We ran RPBE//rev-vdW-DF2 on the reaction Sc(Cp)* → Sc(cyclo[CCHCHCHCH])* + H* on Al/Sc-terminated Al3Sc(111) precovered with 6.9 Sc per nm² (1.16 nm² cell) and found that its energy of the transition state less that on the clean surface, both relative to the gas is -0.90 eV.

When the gas-phase proton-transfer reaction TaH2I3 + H2 → TaH3I2 + HI is calculated with ωB97X-D3(BJ), the activation entropy at 298 K and 1 bar (from separated reactants, singlet path) is -104.6 J/(mol K) and the zero-point contribution to the activation enthalpy (from separated reactants, singlet path) is 5.4 kJ/mol.

When the band of the O-H stretch of OH bonded to Ga and In (one mode per cell) at the reacting site before the step O-H* + WF6 → O-WF5* + HF on amorphous InGaZnO4 slab bearing 6.9 OH per square nanometer of surface (1.2 nm² supercell) is calculated with PBEsol (remark: not checked against measurements; one small patch, and a learned potential made the glass), the infrared intensity (per cell, field normal to the surface) is 12 km/mol.

We ran r2SCAN with semicore states on a Ga atom (bonded to 5 O at 1.89 to 2.07 Å) in amorphous Ga2O3 (defect-free, quenched sample 7) (remark: such values missed their lab check; a learned potential made the glass) and found that its quadrupole coupling C_Q of ⁷¹Ga is -18.2 MHz.

We ran HSE06 on r2SCAN geometries on a periodically ordered alloy containing 1 Ge_In per 8 In lattice sites in InP (indium phosphide) in F-43m (neutral In7GeP8 supercell, space group F-43m, uniaxial tension along [111], all other stress components relaxed) (remark: not checked against measurements; earlier instabilities weren't tested) and found that its ideal tensile strength (estimated at r2SCAN's peak strain) is 11.8 GPa.

We ran HSE06-D3(BJ)//r2SCAN+rVV10 with a CCSD(T) cluster correction on the etch step (*N)2(*NH)SiH + HF(g) → (*N)(*NH)SiHF + *NH (HF breaking the Si-N back bond (to *N)) on (0001) β-Si3N4 bearing 6.0 Si-H bonds and 6.0 NH groups per nm² (1.50 nm² supercell) (remark: r2SCAN+rVV10 missed its lab check on barriers) and found that its activation barrier (from the adsorbed state) is 1.03 eV, its transition-state energy (relative to the separated reactants) is 0.61 eV and its reverse barrier is 0.55 eV.

When the reaction Zr(dmae)2* + 2 F* → ZrF2(dmae)2(g) (dmae = 2-dimethylaminoethoxide) at the added Zr atom (originally bonded to 6 F) on β-ZrF4(100) with one added ZrF4 unit (1.54 nm² cell) is calculated with r2SCAN+rVV10 (remark: not checked against measurements), the desorption energy of the etch product is 3.51 eV.

We ran RPBE on r2SCAN+rVV10 geometries on a zero-bias junction of w-Al0.67Sc0.33N(0001) with Ti-terminated TiN(111) on both sides (8 cation planes thick, ordered alloy with zigzag chains of the rarer cation, rock-salt TiN strained to fit the film, abrupt single-domain model, with 1/3 H added for each outermost cation at its top interface, polarized toward the top interface) (remark: not checked against measurements; the electrode is strained by up to 5.6%) and found that its out-of-plane electric field in the film (negative if it opposes the polarization) is 4.1 MV/cm.

When an ordered monolayer of the thiol C6HF5S (R-SH → RS* + ½ H2, R = pentafluorophenyl) on pristine Al(111) (packing density 3.63 molecules/nm², 2 per supercell) is calculated with rev-vdW-DF2, the mean number of bonds to the surface is 2 per molecule and the mean bond length from the molecule's S to the surface's Al is 2.47 Å.

We ran rev-vdW-DF2//r2SCAN+rVV10 on the reaction 1/2 H2(g) → H(surface) on Si0.5Ge0.5(100)-p(2×2) buckled dimers + 3.3 H/nm² (adsorbed on the bare surface) (surface unit cell of 1.23 nm²) (remark: r2SCAN+rVV10 missed its lab check on metals; one random arrangement of the alloy) and found that its mean reaction energy (from zero up to this coverage) is -0.64 eV and its mean reaction energy (from 1.6 per nm² up to this coverage) is -0.68 eV.

When an O atom (bonded to 1 In and 2 Ga; 3.30 Å from the defect) at an O vacancy with one H 2.5 Å away (charge -1; as H on metal; the missing O was bonded to 3 In; the metals nearest to the vacant site are In at 1.6 Å, In at 1.9 Å, In at 2.2 Å, Ga at 3.2 Å and In at 3.5 Å) in indium gallium oxide (amorphous, 1 In per 1 Ga) is calculated with r2SCAN (remark: not checked against measurements; a learned potential made the glass; metals trap two of the electrons, and in HSE06 such forms are almost never as stable as charge +1; without the cell's charged background, about 0.2 eV higher per unit of positive charge; with the core hole its sign may differ), the initial-state O 1s binding-energy shift (relative to its element's mean in the defect-free film) is 0.20 eV and the initial-state O 1s binding-energy shift (relative to the same atom without the defect) is -0.34 eV.

When a Zn atom (bonded to 4 O; 2.66 Å from the defect) at interstitial H (charge +1; as a hydroxyl; nearest metals Zn at 2.4 Å, Ga at 2.4 Å, Zn at 2.5 Å, Zn at 2.7 Å and Ga at 2.9 Å) in gallium zinc oxide (amorphous, 1 Ga per 2 Zn) is calculated with LAK on r2SCAN geometries (remark: such values missed their lab check; a learned potential made the glass), the quadrupole coupling C_Q of ⁶⁷Zn is 25.1 MHz.